First-principles data

compound, space group, system, experimental value, method, remark, result
Fe₂Ni₅Pd, Pbam, -, -, PBEsol+DMFT, -, calculated energy gap 0.00 eV
FeAs, I41md, -, "FeAs (MnP type, Pnma): ordered moment = 0.5 μB (for Fe, double helix magnetic order)", DFT (PBEsol), -, density of states within about 0.2 eV of the Fermi energy 0.503 states/eV per atom; average Fermi velocity 3.388 10⁵ m/s; degree of spin polarisation around EF -12.10 %; maximum local spin moment 1.355 μ_B
Ni₂Sn₂VY, R3m, -, -, DFT (PBEsol), -, effective mass of electrons 0.70 m_0
MoSe₃TeV, Cm, -, -, r2SCAN+D3(BJ), -, enthalpy of formation -0.61 eV/atom
ErHO, F4̄3m, -, -, DFT (PBEsol), -, volume 11.6 Å³/atom
Y2ScNi9, R-3m, at 4.5 GPa, -, PBEsol+DMFT, -, max. long-lived d moment (PM state) 0.123 μ_B; largest instantaneous d-electron local moment 1.014 μ_B; quasi-particle mass in units of the bare band mass 1.511
Pd6NiBi, P4/mmm, -1% uniaxial strain along [001], -, DFT (PBEsol), -, unit cell dimension a 3.993 angstrom; lattice parameter c 7.624 angstrom; calculated density 12.38 g cm⁻³; mean nearest-neighbour distance 2.706 angstrom; minimum distance from Pd to its nearest neighbors 2.667 angstrom; maximum first-shell Pd–neighbour separation r_max 2.857 angstrom
AuGaGeSe₄, I4̄, -, -, DFT-LDA, -, volume 23.2 Å³/atom
Co₂Mn₃, C2/m, -, -, AM05, not the ground state, net magnetization 0.00 Bohr magnetons per atom
Cd₄S₇Sn₃, Imm2, -, -, r2SCAN meta-GGA, -, calculated density 5.513 g cm⁻³; mean nearest-neighbour distance 2.736 angstrom; unit cell dimension a 3.941 angstrom; b 5.677 angstrom; lattice parameter c 27.73 angstrom; average Cd-site bond length (6 nearest neighbors) 2.767 angstrom
CuNiPdSn, Pmmm, -, -, HSE06 hybrid DFT, -, volume 14.3 Å³/atom
As₄Ca₂In₂Sr, P1, P1 ordered phase, -, DFT (PBEsol), -, volume 28.1 Å³/atom
AuCa₂Pt, Amm2, uniaxial strain ε = -1.2% along [100], -, r2SCAN meta-GGA, -, unit cell dimension a 4.423 angstrom; b 3.977 angstrom; lattice parameter c 10.84 angstrom; calculated density 8.227 g cm⁻³; mean nearest-neighbour distance 2.916 angstrom; minimum distance from Ca to its nearest neighbors 3.016 angstrom
Co₃Ga₂Zn₂, R3̄m, -, -, DFT (PBEsol), -, enthalpy of formation -0.12 eV/atom
Rb2NaAuH6, I4/mmm, -, -, DFT (PBEsol), -, calculated density 3.951 g cm⁻³; mean nearest-neighbour distance 2.036 angstrom; unit cell dimension a 5.740 angstrom; lattice parameter c 10.13 angstrom; average Na-site bond length (2 nearest neighbors) 2.125 angstrom
TaSe2, R3m, at 6 GPa, TaSe2 (phase not stated) at ambient pressure: bulk modulus = 44 GPa, rVV10, -, compression modulus 85 GPa
AlNbPd₂, P6₃/mmc, keeping the HfPd₂Al lattice, -, HSE06 hybrid DFT, -, density of states within about 0.2 eV of the Fermi energy 0.501 states/eV per atom
As₃GaIn₃N, R3m, -, -, PET-MAD-S 1.6 (machine-learned potential), -, volume 24.0 Å³/atom
AgCu₃Ni₂, P4/mmm, -, -, DFT (PBEsol), without LO-TO splitting, highest phonon wavenumber at q = 0 (without LO–TO splitting) 275 cm⁻¹
Ge2ZrF8, C2/m, -0.5% uniaxial strain along [010], -, r2SCAN+rVV10, -, unit cell dimension a 9.160 angstrom; b 7.213 angstrom; lattice parameter c 5.070 angstrom; calculated density 3.973 g cm⁻³; mean nearest-neighbour distance 1.962 angstrom; minimum distance from Zr to its nearest neighbors 2.015 angstrom
C₆CrSi₄W, P3m1, +1.6% (0001) biaxial strain, -, DFT (PBEsol), -, strain along the (0001) plane normal -0.715 %
AlIn₄N₅, Cm, -1% (001) biaxial strain, -, r2SCAN meta-GGA, -, volume 14.3 Å³/atom
orthorhombic perovskite KNbO₃, -, -, -, revPBE0, doubtful: a reported test of magnetic order or of stability may not show what is said of it, calculated energy gap 4.35 eV
Se₈TaW₃, P6̄m2, -, -, r2SCAN+rVV10, -, density of states within about 0.4 eV of the Fermi energy 0.201 states/eV per atom